- I (No. 13), neutral Iᵢ center, 32-atom cell, from the pure elements: PBEsol+D3 (remark: doubtful: it includes the strain energy of another functional's geometry) E_f 0.96 eV
- NaNpCO₅ (No. 31), neutral V_O center (site 1 of 4), 32-atom cell, from the pure elements: r2SCAN (remark: doubtful: it includes the strain energy of another functional's geometry) E_f 4.54 eV
- Sc₃Ni₄Ge₂Si₂ (No. 71), neutral Ge_Si center, 33-atom cell, from the pure elements: LDA (remark: doubtful: it includes the strain energy of another functional's geometry) E_f 0.49 eV
- SrCaHf₂O₆ (No. 44), neutral Hᵢ center, 30-atom cell, from the pure elements: HSE06 (remark: doubtful: it includes the strain energy of another functional's geometry) E_f 3.43 eV